DFT results

a-GaZnO (Ga:Zn = 5:1), O atom (neighbours Ga at 1.83 Å (which has 4 O), Ga at 1.93 Å (4 O), Ga at 2.13 Å (5 O), Zn at 2.24 Å (4 O)), defect-free, quenched sample 1, 1 eV broadening, energy scale calibrated to ZnO's measured peak; LAK with a full core hole on r2SCAN geometries (remark: such values missed their lab check; a learned potential made the glass); oxygen K-edge XAS onset (0.25 Mb cross-section threshold) 532.80 eV; absorption-weighted mean photon energy ⟨E⟩ at the O K edge from 528 to 548 eV 538.71 eV; X-ray absorption peak energy E$_{p}$ (O K edge, 1st of 3 peaks) 534.6 eV; E$_{peak}$ (O K-edge XAS, 2nd of 3 peaks) 538.2 eV; O K-edge XANES peak position (peak 3 of 3) 544.3 eV
InGaZnO$_{4}$ (amorphous), O atom (neighbours In at 2.06 Å (which has 4 O), In at 2.07 Å (4 O), In at 2.17 Å (6 O); 2.48 Å from the defect) at an O vacancy (charge +2; the missing O was bonded to 3 In; nearest metals In at 2.1 Å, In at 2.2 Å, In at 2.4 Å, Ga at 3.2 Å and In at 3.3 Å), 1 eV broadening, energy scale calibrated to ZnO's measured peak; r2SCAN with a full core hole (remark: such values missed their lab check; a learned potential made the glass); oxygen K-edge XAS onset (0.25 Mb cross-section threshold) 531.19 eV; absorption-weighted mean photon energy ⟨E⟩ at the O K edge from 528 to 548 eV 538.00 eV; X-ray absorption peak energy E$_{p}$ (O K edge, 1st of 2 peaks) 532.4 eV; E$_{peak}$ (O K-edge XAS, 2nd of 2 peaks) 535.9 eV
a-InZnO (In:Zn = 1:2), O atom (neighbours Zn at 1.92 Å (which has 4 O), Zn at 1.93 Å (4 O), In at 2.25 Å (5 O), In at 2.58 Å (6 O)), defect-free, quenched sample 4, 1 eV broadening, energy scale calibrated to ZnO's measured peak; LAK with a full core hole on r2SCAN geometries (remark: such values missed their lab check; a learned potential made the glass); oxygen K-edge XAS onset (0.25 Mb cross-section threshold) 531.04 eV; absorption-weighted mean photon energy ⟨E⟩ at the O K edge from 528 to 548 eV 538.50 eV; X-ray absorption peak energy E$_{p}$ (O K edge, 1st of 3 peaks) 534.5 eV; E$_{peak}$ (O K-edge XAS, 2nd of 3 peaks) 539.7 eV; O K-edge XANES peak position (peak 3 of 3) 545.4 eV
a-InZnO (In:Zn = 2:1), O atom (of a hydroxyl; neighbours In at 2.21 Å (which has 6 O), In at 2.30 Å (5 O), In at 2.37 Å (6 O); H at 0.970 Å; 0.97 Å from the defect) at interstitial H (charge +1; as a hydroxyl; nearest metals In at 2.6 Å, In at 2.6 Å, In at 2.9 Å, In at 3.4 Å and In at 3.5 Å), 1 eV broadening, energy scale calibrated to ZnO's measured peak; LAK with a full core hole on r2SCAN geometries (remark: such values missed their lab check; a learned potential made the glass); oxygen K-edge XAS onset (0.25 Mb cross-section threshold) 533.19 eV; absorption-weighted mean photon energy ⟨E⟩ at the O K edge from 528 to 548 eV 539.03 eV; X-ray absorption peak energy E$_{p}$ (O K edge, 1st of 2 peaks) 535.1 eV; E$_{peak}$ (O K-edge XAS, 2nd of 2 peaks) 538.7 eV
amorphous Ga-Zn oxide (Ga:Zn = 1:5), O atom (neighbours Ga at 1.80 Å (which has 4 O), Ga at 1.82 Å (4 O), Zn at 1.96 Å (4 O)), defect-free, quenched sample 1, 1 eV broadening, energy scale calibrated to ZnO's measured peak; LAK with a full core hole on r2SCAN geometries (remark: such values missed their lab check; a learned potential made the glass); oxygen K-edge XAS onset (0.25 Mb cross-section threshold) 532.76 eV; absorption-weighted mean photon energy ⟨E⟩ at the O K edge from 528 to 548 eV 538.72 eV; X-ray absorption peak energy E$_{p}$ (O K edge, 1st of 2 peaks) 537.5 eV; E$_{peak}$ (O K-edge XAS, 2nd of 2 peaks) 544.5 eV
a-InZnO (In:Zn = 1:3), O atom (neighbours Zn at 1.89 Å (which has 4 O), In at 2.06 Å (4 O), In at 2.30 Å (6 O), Zn at 2.43 Å (5 O)), defect-free, quenched sample 7, 1 eV broadening, energy scale calibrated to ZnO's measured peak; r2SCAN with a full core hole (remark: such values missed their lab check; a learned potential made the glass); oxygen K-edge XAS onset (0.25 Mb cross-section threshold) 530.85 eV; absorption-weighted mean photon energy ⟨E⟩ at the O K edge from 528 to 548 eV 538.19 eV; X-ray absorption peak energy E$_{p}$ (O K edge, 1st of 4 peaks) 533.4 eV; E$_{peak}$ (O K-edge XAS, 2nd of 4 peaks) 536.5 eV; O K-edge XANES peak position (peak 3 of 4) 540.9 eV; 4th peak energy in O K-XANES (of 4 peaks) 543.3 eV
a-GaZnO (Ga:Zn = 1:1), O atom (neighbours Ga at 1.88 Å (which has 4 O), Ga at 1.89 Å (4 O), Zn at 1.92 Å (4 O)), defect-free, quenched sample 6, 1 eV broadening, energy scale calibrated to ZnO's measured peak; r2SCAN with a full core hole (remark: such values missed their lab check; a learned potential made the glass); oxygen K-edge XAS onset (0.25 Mb cross-section threshold) 532.85 eV; absorption-weighted mean photon energy ⟨E⟩ at the O K edge from 528 to 548 eV 538.83 eV; X-ray absorption peak energy E$_{p}$ (O K edge, 1st of 3 peaks) 534.6 eV; E$_{peak}$ (O K-edge XAS, 2nd of 3 peaks) 537.6 eV; O K-edge XANES peak position (peak 3 of 3) 540.9 eV
amorphous In-Zn oxide (In:Zn = 1:1), O atom (neighbours Zn at 1.97 Å (which has 4 O), In at 2.09 Å (4 O), In at 2.16 Å (6 O), Zn at 2.23 Å (4 O); 2.84 Å from the defect) at an O vacancy (charge 0; the missing O was bonded to 3 In; nearest metals In at 2.0 Å, In at 2.3 Å, In at 2.6 Å, Zn at 3.2 Å and Zn at 3.3 Å), 1 eV broadening, energy scale calibrated to ZnO's measured peak; r2SCAN with a full core hole (remark: such values missed their lab check; a learned potential made the glass; it may ionize in a larger cell); oxygen K-edge XAS onset (0.25 Mb cross-section threshold) 531.22 eV; absorption-weighted mean photon energy ⟨E⟩ at the O K edge from 528 to 548 eV 538.50 eV; X-ray absorption peak energy E$_{p}$ (O K edge, 1st of 4 peaks) 534.5 eV; E$_{peak}$ (O K-edge XAS, 2nd of 4 peaks) 540.3 eV; O K-edge XANES peak position (peak 3 of 4) 544.4 eV; 4th peak energy in O K-XANES (of 4 peaks) 547.2 eV